crystal; space group; case; method; remark; result
LaNi3Cu2; P6/mmm; -1.2% biaxial strain in the (0001) plane; DFT-HSE06; -; "density of states within about 0.2 eV of the Fermi level 0.312 states/eV per atom; energy relative to the unstrained cell 3.258 meV/atom; mean in-plane stress, positive in tension -3.134 GPa"
W3Te4S2; P1; -; r²SCAN+rVV10; -; mean distance from Te to its 3 nearest neighbours 2.729 Å
cubic Sc4AsN3; Pm-3m; -; PET-OMAD-S (machine-learned potential); doubtful: the cell and its end members may not have kept one structure; energy of mixing from ScN and ScAs in the Fm-3m structure 494.4 meV/atom
tetragonal CuGaZn; P4/nmm; -; DFT-PBEsol; -; "lowest optical phonon at the zone centre (negative if imaginary) 89.24 cm⁻¹; resistivity from phonons at 300 K (in the basal plane) 5.657 μΩ cm; resistivity from phonons at 300 K (along c) 7.258 μΩ cm; electron-phonon coupling constant λ 0.439; electrons' mean free path at 300 K 13.28 nm"